## TiSe2, free-standing 2D crystal
GFN1-xTB (tight binding) results
density of states within about 0.4 eV of the Fermi level: 0.929 states/eV per atom

## antifluorite Mg2Sn (110) surface [#225], 11.9 Å film
r2SCAN results
remark: doubtful: it includes the strain energy of another functional's geometry
surface energy: 0.7 J/m2

## WSiC2 [#186], point defect Bi(Si), 12.5% Bi
BLYP results
density of states within about 0.4 eV of the Fermi level: 0.373 states/eV per atom

## InAlSb2 [P3m1], (11-20) surface, 6.7 Å film
optB88-vdW results
surface energy: 0.5 J/m2

## ScAlO3 [#155]
HSE06 results
calculated widest gap near the Fermi level: 6.296 eV
calculated gap between filled and empty levels: 6.296 eV

## beta-GaAlO3 (100) surface, 5.8 Å film
LDA results
remark: doubtful: it includes the strain energy of another functional's geometry
surface energy: 0.9 J/m2

## ordered W0.5Mo0.5O3 [#38]
HSE06@PBE results
calculated band gap: 1.8 eV

## Ge2SbAsTe5 [#156], neutral point defect Sb(i), 36-atom cell
r²SCAN+rVV10 results
calculated gap between filled and empty levels: 0.000 eV

## LaBr2Cl [Pm]
PBEsol results
static permittivity: 10

## Hf2Zr3MoN6 [#6], neutral point defect Hf(Zr) (site 3 of 3), 24-atom cell
r2SCAN results
density of states within about 0.4 eV of the Fermi level: 0.362 states/eV per atom

## alpha-ZrSi [Pnma], (010) surface, 5.7 Å film
rVV10 results
remark: doubtful: it includes the strain energy of another functional's geometry
surface energy: 1.9 J/m2

## B2 CoFe (110) surface, 5.9 Å film
r2SCAN results
calculated band gap: 0.0 eV
experiment: bulk CoFe (phase not stated): band gap = 0 eV (metallic, no gap)

## wurtzite AlSb (11-20) surface, 10.9 Å film
PBEsol results
surface energy: 0.6 J/m2

## HfTi2N3 (10-10) surface [#164], 10.6 Å film
BLYP results
remark: doubtful: it includes the strain energy of another functional's geometry
surface energy: 2.2 J/m2

## TiGeSi [#15], neutral point defect Ge(Ti), 36-atom cell
PBE results
mean outward shift of the defect site's first shell of neighbours: 0.088 Å
largest shift of a host atom: 0.132 Å

## ordered TiPtGe0.5Si0.5 [#160], neutral point defect v(Ge), 24-atom cell, from the pure elements
PBEsol results
defect formation energy: 4.0 eV

## ordered Ge1.5Si1.5C [#160], point defect Sb(Si) (next to 3 C and 1 Si), 1 in 12
PBE results
density of states within about 0.4 eV of the Fermi level: 0.146 states/eV per atom

## PbGeSSe (110) surface [#31], 7.6 Å film
PET-OMat-S (machine-learned potential) results
surface energy: 0.2 J/m2

## α-SnO [P4/nmm], sheet, 2 layers
rev-vdW-DF2 results
ionization energy: 4.8 eV
experiment: SnO (P4/nmm): ionisation energy = 4.65 eV (film, p-type, measured in air, photoelectron spectroscopy in air)

## NiSi2 [Fm-3m], neutral N interstitial, 24-atom cell
PW91 results
density of states within about 0.4 eV of the Fermi level: 0.262 states/eV per atom

## FeB-type TiSi [Pnma], (100) surface, 9.7 Å film
PBE results
remark: doubtful: it includes the strain energy of another functional's geometry
surface energy: 2.4 J/m2

## LaBiAl2O6 [#155], point defect Ti(Bi), 1 in 4
PBEsol results
lattice constant a: 5.325 Å
lattice constant c: 12.99 Å
mean distance from the doped site to its 3 nearest neighbours: 2.081 Å
change in volume per atom: -1.182 %

## HfNbW2C3 [#160], point defect Mo(Nb), 1 in 4
PET-OMat-S (machine-learned potential) results
substitution energy: 0.5 eV

## 4H-Ag [P63/mmc], (0001) surface, 16.5 Å film
LDA (VWN) results
remark: doubtful: it includes the strain energy of another functional's geometry
surface energy: 1.1 J/m2
experiment: Ag (Fm-3m): mean surface energy = 1.14 J/m²